Compound & Symmetry & Case & Method & Remark & Result \\
\hline
Al2 Lu1 & Fd$\bar{3}$m & Lu-on-Al antisite (Lu$_\text{Al}$) & RPBE + dilute-defect thermodynamics & not checked against measurements & effective (Arrhenius) formation energy at 300 °C (stoichiometric crystal) 1.46 eV; effective (Arrhenius) formation energy at 300 °C (0.2 at.% excess Al) 2.91 eV; effective (Arrhenius) formation energy at 300 °C (0.2 at.% excess Lu) 0.00 eV \\
lutetium monosilicide & Cmcm & antisite–interstitial pair (Lu_Si + Si_i), lowest-energy structure identified & r2SCAN + dilute-defect thermodynamics & not checked against measurements & effective (Arrhenius) formation energy at 300 °C (stoichiometric crystal) 6.66 eV; effective (Arrhenius) formation energy at 300 °C (0.2 at.% excess Lu) 4.56 eV; effective (Arrhenius) formation energy at 300 °C (0.2 at.% excess Si) 8.11 eV \\
Al1 Cu3 & Pmmn & Cu interstitial (Cu$_\text{i}$), open-site interstitial, not a dumbbell, lowest such configuration found, a < b & PBEsol + dilute-defect thermodynamics & not checked against measurements & effective (Arrhenius) formation energy at 300 °C (stoichiometric crystal) 3.23 eV; effective (Arrhenius) formation energy at 300 °C (0.2 at.% excess Al) 3.32 eV; effective (Arrhenius) formation energy at 300 °C (0.2 at.% excess Cu) 3.13 eV \\
titanium monosilicide & Pnma & Si-on-Ti antisite (Si$_\text{Ti}$) & r2SCAN + dilute-defect thermodynamics & not checked against measurements; uses lower magnetic states in which it wasn't relaxed & effective (Arrhenius) formation energy at 300 °C (stoichiometric crystal) 3.70 eV; effective (Arrhenius) formation energy at 300 °C (0.2 at.% excess Si) 0.00 eV; effective (Arrhenius) formation energy at 300 °C (0.2 at.% excess Ti) 7.07 eV \\
Re2Al & I4/mmm & Al vacancy & PBEsol + dilute-defect thermodynamics & the same calculation in r2SCAN missed its lab check on diffusion in compounds & effective (Arrhenius) formation energy at 300 °C (stoichiometric crystal) 2.97 eV; effective (Arrhenius) formation energy at 300 °C (0.2 at.% excess Al) 3.91 eV; effective (Arrhenius) formation energy at 300 °C (0.2 at.% excess Re) 2.03 eV \\
rhodium silicide & P2$_1$3 & Rh interstitial (Rh$_\text{i}$), most favourable hollow-site position identified, excluding dumbbell configurations & PBEsol + dilute-defect thermodynamics & not checked against measurements & effective (Arrhenius) formation energy at 300 °C (stoichiometric crystal) 4.26 eV; effective (Arrhenius) formation energy at 300 °C (0.2 at.% excess Rh) 3.27 eV; effective (Arrhenius) formation energy at 300 °C (0.2 at.% excess Si) 5.58 eV \\
diplatinum silicide & I4/mmm & Si-site vacancy (V$_\text{Si}$) & r2SCAN + dilute-defect thermodynamics & this method missed its lab check on diffusion in compounds & effective (Arrhenius) formation energy at 300 °C (stoichiometric crystal) 1.16 eV; effective (Arrhenius) formation energy at 300 °C (0.2 at.% excess Pt) 0.00 eV; effective (Arrhenius) formation energy at 300 °C (0.2 at.% excess Si) 3.10 eV \\
Al1 Os1 & Pm$\bar{3}$m & Al-site vacancy (V$_\text{Al}$) & RPBE + dilute-defect thermodynamics & the same calculation in r2SCAN missed its lab check on diffusion in compounds; uses lower magnetic states in which it wasn't relaxed & effective (Arrhenius) formation energy at 300 °C (stoichiometric crystal) 3.18 eV; effective (Arrhenius) formation energy at 300 °C (0.2 at.% excess Al) 3.69 eV; effective (Arrhenius) formation energy at 300 °C (0.2 at.% excess Os) 2.66 eV \\
scandium monosilicide & Cmcm & Sc-site vacancy (V$_\text{Sc}$) & PBEsol + dilute-defect thermodynamics & the same calculation in r2SCAN missed its lab check on diffusion in compounds & effective (Arrhenius) formation energy at 300 °C (stoichiometric crystal) 2.26 eV; effective (Arrhenius) formation energy at 300 °C (0.2 at.% excess Sc) 4.37 eV; effective (Arrhenius) formation energy at 300 °C (0.2 at.% excess Si) 0.95 eV \\
W5Si3 & I4/mcm & interstitial W, in an open site, not as a dumbbell, lowest such form found & RPBE + dilute-defect thermodynamics & not checked against measurements & effective (Arrhenius) formation energy at 300 °C (stoichiometric crystal) 5.48 eV; effective (Arrhenius) formation energy at 300 °C (0.2 at.% excess Si) 5.84 eV; effective (Arrhenius) formation energy at 300 °C (0.2 at.% excess W) 5.35 eV \\
NiSi2 & Fm-3m & Si on Ni's site paired with interstitial Ni, lowest such form found & r2SCAN + dilute-defect thermodynamics & not checked against measurements; which defect holds an off-stoichiometry is unsure & effective (Arrhenius) formation energy at 300 °C (stoichiometric crystal) 3.69 eV; effective (Arrhenius) formation energy at 300 °C (0.2 at.% excess Ni) 4.14 eV; effective (Arrhenius) formation energy at 300 °C (0.2 at.% excess Si) 3.40 eV \\
trimolybdenum silicide & Pm$\bar{3}$n & antisite–interstitial pair (Mo_Si + Si_i), lowest-energy structure identified & r2SCAN + dilute-defect thermodynamics & not checked against measurements & effective (Arrhenius) formation energy at 300 °C (stoichiometric crystal) 7.70 eV; effective (Arrhenius) formation energy at 300 °C (0.2 at.% excess Mo) 7.22 eV; effective (Arrhenius) formation energy at 300 °C (0.2 at.% excess Si) 8.18 eV \\